Simulation summary

r²SCAN gives Sc2ZnSb (scandium zinc antimonide) [Amm2] an electrons per atom (filled shells, Sc 3d) of 2.0, a band centre from the Fermi level (filled shells, Sc 3d) of -1.55 eV, an electrons per atom (filled shells, Zn 3d) of 9.9, a band centre from the Fermi level (filled shells, Zn 3d) of -7.42 eV, an electrons per atom (filled shells, Sb 5s) of 1.6 and a band centre from the Fermi level (filled shells, Sb 5s) of -10.28 eV. r2SCAN+U gives NaSn2MoF8 (sodium tin molybdenum fluoride) [P-1] an electrons per atom (filled shells, F 2p) of 5.6 and a band centre from the valence band top (filled shells, F 2p) of -4.54 eV. r2SCAN+rVV10 gives KGaTe2 [C2/c] an electrons per atom (filled shells, K 3p) of 6.0, a band centre from the valence band top (filled shells, K 3p) of -13.94 eV, an electrons per atom (filled shells, Ga 4s) of 1.1, a band centre from the valence band top (filled shells, Ga 4s) of -6.74 eV, an electrons per atom (filled shells, Ga 4p) of 1.9 and an electrons per atom (filled shells, Te 5s) of 1.7. r²SCAN gives Y3Co2In intermetallic [P4/mmm] an electrons per atom (filled shells, In 5p) of 2.3 and a band centre from the Fermi level (filled shells, In 5p) of -2.04 eV. r²SCAN predicts that La2Ir4Sb3As [P-4m2] has an electrons per atom (filled shells, La 5d) of 2.3, a band centre from the Fermi level (filled shells, La 5d) of -2.70 eV, an electrons per atom (filled shells, La 4f) of 0.2, a band centre from the Fermi level (filled shells, La 4f) of -1.88 eV, an electrons per atom (filled shells, Ir 5d) of 8.1 and a band centre from the Fermi level (filled shells, Ir 5d) of -3.08 eV. r²SCAN gives MgTi4Zn5 intermetallic [P4/mmm] an electrons per atom (filled shells, Ti 3d) of 3.2, a band centre from the Fermi level (filled shells, Ti 3d) of -1.48 eV, an electrons per atom (filled shells, Zn 3d) of 9.9 and a band centre from the Fermi level (filled shells, Zn 3d) of -7.34 eV. r²SCAN predicts that Ti3FeRu4 intermetallic [P4/mmm] has an electrons per atom (filled shells, Ti 3d) of 2.8, a band centre from the Fermi level (filled shells, Ti 3d) of -2.47 eV, an electrons per atom (filled shells, Fe 3d) of 6.4, a band centre from the Fermi level (filled shells, Fe 3d) of -3.66 eV, an electrons per atom (filled shells, Ru 4d) of 7.4 and a band centre from the Fermi level (filled shells, Ru 4d) of -2.66 eV. r²SCAN predicts that ScHfFeCo intermetallic [F-43m] has an electrons per atom (filled shells, Sc 3d) of 2.0, a band centre from the Fermi level (filled shells, Sc 3d) of -1.92 eV, an electrons per atom (filled shells, Hf 5d) of 3.2, a band centre from the Fermi level (filled shells, Hf 5d) of -2.10 eV, an electrons per atom (filled shells, Fe 3d) of 7.0 and a band centre from the Fermi level (filled shells, Fe 3d) of -1.33 eV. r²SCAN gives Bi12SnO20 (bismuth tin oxide) [I23] an electrons per atom (filled shells, Bi 6s) of 1.7, a band centre from the valence band top (filled shells, Bi 6s) of -8.10 eV, an electrons per atom (filled shells, Bi 6p) of 1.4, a band centre from the valence band top (filled shells, Bi 6p) of -3.33 eV, an electrons per atom (filled shells, Sn 5s) of 0.7 and a band centre from the valence band top (filled shells, Sn 5s) of -5.92 eV. r²SCAN gives AgZnGaS3 (silver zinc gallium sulfide) [Cm] an electrons per atom (filled shells, Ag 4d) of 9.8, a band centre from the valence band top (filled shells, Ag 4d) of -3.17 eV, an electrons per atom (filled shells, Zn 3d) of 10, a band centre from the valence band top (filled shells, Zn 3d) of -6.95 eV, an electrons per atom (filled shells, Ga 4s) of 1.0 and a band centre from the valence band top (filled shells, Ga 4s) of -8.54 eV. r²SCAN gives LaNiPdGa intermetallic [P-6m2] an electrons per atom (filled shells, La 5d) of 2.1, a band centre from the Fermi level (filled shells, La 5d) of -2.47 eV, an electrons per atom (filled shells, La 4f) of 0.2, a band centre from the Fermi level (filled shells, La 4f) of -1.99 eV, an electrons per atom (filled shells, Ni 3d) of 8.9 and a band centre from the Fermi level (filled shells, Ni 3d) of -1.74 eV. r²SCAN gives Eu3In2O7 [Cmc21] an electrons per atom (filled shells, In 5p) of 0.7, a band centre from the Fermi level (filled shells, In 5p) of -4.34 eV, an electrons per atom (filled shells, O 2p) of 4.9 and a band centre from the Fermi level (filled shells, O 2p) of -3.23 eV. r²SCAN predicts that ZrCoCuAl intermetallic [F-43m] has an electrons per atom (filled shells, Al 3p) of 2.7 and a band centre from the Fermi level (filled shells, Al 3p) of -3.17 eV. r²SCAN predicts that EuPtSn intermetallic [Pnma] has an electrons per atom (filled shells, Eu 5d) of 1.7, a band centre from the Fermi level (filled shells, Eu 5d) of -3.04 eV, an electrons per atom (filled shells, Eu 4f) of 6.8, a band centre from the Fermi level (filled shells, Eu 4f) of -0.35 eV, an electrons per atom (filled shells, Pt 5d) of 9.0 and a band centre from the Fermi level (filled shells, Pt 5d) of -3.31 eV. r2SCAN+rVV10 gives C13H8Cl2N6O2 [P-1] an electrons per atom (filled shells, C 2p) of 2.6, a band centre from the valence band top (filled shells, C 2p) of -5.21 eV, an electrons per atom (filled shells, H 1s) of 0.6, a band centre from the valence band top (filled shells, H 1s) of -6.31 eV, an electrons per atom (filled shells, O 2p) of 4.4 and a band centre from the valence band top (filled shells, O 2p) of -3.93 eV. r²SCAN predicts that Y2Ir5InSi2 (yttrium iridium indium silicide) [P4/mbm] has an electrons per atom (filled shells, In 5p) of 2.3, a band centre from the Fermi level (filled shells, In 5p) of -3.61 eV, an electrons per atom (filled shells, Si 3p) of 2.7 and a band centre from the Fermi level (filled shells, Si 3p) of -5.17 eV. r²SCAN predicts that MgRhIn2 intermetallic [Cmcm] has an electrons per atom (filled shells, Rh 4d) of 8.6, a band centre from the Fermi level (filled shells, Rh 4d) of -2.27 eV, an electrons per atom (filled shells, In 5s) of 1.2, a band centre from the Fermi level (filled shells, In 5s) of -5.89 eV, an electrons per atom (filled shells, In 5p) of 2.3 and a band centre from the Fermi level (filled shells, In 5p) of -3.27 eV. r²SCAN predicts that AuScO2 (gold scandium oxide) [R-3m] has an electrons per atom (filled shells, Au 5d) of 9.5, a band centre from the valence band top (filled shells, Au 5d) of -2.87 eV, an electrons per atom (filled shells, Sc 3d) of 1.2, a band centre from the valence band top (filled shells, Sc 3d) of -4.44 eV, an electrons per atom (filled shells, O 2p) of 5.0 and a band centre from the valence band top (filled shells, O 2p) of -4.26 eV. r2SCAN+rVV10 predicts that LiSrGdSe3 [C2/m] has an electrons per atom (filled shells, Gd 5d) of 1.9, an electrons per atom (filled shells, Gd 4f) of 7.1, a band centre from the valence band top (filled shells, Gd 4f) of -4.51 eV, an electrons per atom (filled shells, Se 4p) of 5.0 and a band centre from the valence band top (filled shells, Se 4p) of -1.73 eV. r2SCAN+rVV10 gives NaLa5Se8 (sodium lanthanum selenide) [I-4] an electrons per atom (filled shells, La 5d) of 1.8, an electrons per atom (filled shells, La 4f) of 0.2, a band centre from the valence band top (filled shells, La 4f) of -1.19 eV, an electrons per atom (filled shells, Se 4p) of 4.7 and a band centre from the valence band top (filled shells, Se 4p) of -1.79 eV. r²SCAN predicts that V6Cr5Ga intermetallic [Immm] has an electrons per atom (filled shells, V 3d) of 3.9, a band centre from the Fermi level (filled shells, V 3d) of -1.63 eV, an electrons per atom (filled shells, Cr 3d) of 5.2, a band centre from the Fermi level (filled shells, Cr 3d) of -1.65 eV, an electrons per atom (filled shells, Ga 4s) of 1.2 and a band centre from the Fermi level (filled shells, Ga 4s) of -7.32 eV. r2SCAN+rVV10 gives RbTlGeSe2S [C2/m] an electrons per atom (filled shells, Rb 4p) of 6.0, a band centre from the valence band top (filled shells, Rb 4p) of -10.51 eV, an electrons per atom (filled shells, Tl 6s) of 1.9, a band centre from the valence band top (filled shells, Tl 6s) of -4.12 eV, an electrons per atom (filled shells, Tl 6p) of 1.0 and an electrons per atom (filled shells, Ge 4s) of 1.2. r²SCAN predicts that Ca2CuAs2 (calcium copper arsenide) [C2/m] has an electrons per atom (filled shells, Cu 3d) of 9.8, a band centre from the Fermi level (filled shells, Cu 3d) of -3.86 eV, an electrons per atom (filled shells, As 4s) of 1.7, a band centre from the Fermi level (filled shells, As 4s) of -11.32 eV, an electrons per atom (filled shells, As 4p) of 4.6 and a band centre from the Fermi level (filled shells, As 4p) of -3.20 eV. r2SCAN+rVV10 gives B2 KBr an electrons per atom (filled shells, K 3p) of 6.0, a band centre from the valence band top (filled shells, K 3p) of -12.28 eV, an electrons per atom (filled shells, Br 4p) of 5.8 and a band centre from the valence band top (filled shells, Br 4p) of -1.02 eV. r²SCAN predicts that Al3BC3 [P6_3cm] has an electrons per atom (filled shells, Al 3p) of 1.4, an electrons per atom (filled shells, B 2p) of 2.0, an electrons per atom (filled shells, C 2p) of 3.9 and a band centre from the valence band top (filled shells, C 2p) of -3.23 eV. r²SCAN gives Li3Pd3Al2 intermetallic [R3m] an electrons per atom (filled shells, Pd 4d) of 9.4, a band centre from the Fermi level (filled shells, Pd 4d) of -3.40 eV, an electrons per atom (filled shells, Al 3p) of 2.4 and a band centre from the Fermi level (filled shells, Al 3p) of -2.80 eV. r2SCAN+U gives Ba2CeNbO6 (barium cerium niobium oxide) [C2/m] an electrons per atom (filled shells, Ba 5p) of 5.9, a band centre from the valence band top (filled shells, Ba 5p) of -13.74 eV, an electrons per atom (filled shells, Ce 5d) of 1.2, a band centre from the valence band top (filled shells, Ce 5d) of -5.11 eV, an electrons per atom (filled shells, Ce 4f) of 1.3 and a band centre from the valence band top (filled shells, Ce 4f) of -0.51 eV. r²SCAN predicts that rock salt CaO has an electrons per atom (filled shells, O 2p) of 5.4 and a band centre from the valence band top (filled shells, O 2p) of -1.08 eV. r²SCAN predicts that ScZrSb (scandium zirconium antimonide) [I4/mmm] has an electrons per atom (filled shells, Sb 5p) of 3.9 and a band centre from the Fermi level (filled shells, Sb 5p) of -3.41 eV. r²SCAN predicts that Na2HgPdF8 (sodium mercury palladium fluoride) [P2/m] has an electrons per atom (filled shells, Hg 5d) of 9.8, a band centre from the valence band top (filled shells, Hg 5d) of -4.23 eV, an electrons per atom (filled shells, Pd 4d) of 7.5, a band centre from the valence band top (filled shells, Pd 4d) of -3.67 eV, an electrons per atom (filled shells, F 2p) of 5.6 and a band centre from the valence band top (filled shells, F 2p) of -2.79 eV. r²SCAN gives BiGaTi2S6 (bismuth gallium titanium sulfide) [P2_1/m] an electrons per atom (filled shells, Ti 3d) of 2.6, a band centre from the Fermi level (filled shells, Ti 3d) of -2.83 eV, an electrons per atom (filled shells, S 3p) of 4.7 and a band centre from the Fermi level (filled shells, S 3p) of -3.81 eV. r²SCAN predicts that ScGa4 intermetallic [Imma] has an electrons per atom (filled shells, Sc 3d) of 2.0, a band centre from the Fermi level (filled shells, Sc 3d) of -2.29 eV, an electrons per atom (filled shells, Ga 4s) of 1.1, a band centre from the Fermi level (filled shells, Ga 4s) of -6.35 eV, an electrons per atom (filled shells, Ga 4p) of 2.1 and a band centre from the Fermi level (filled shells, Ga 4p) of -4.17 eV.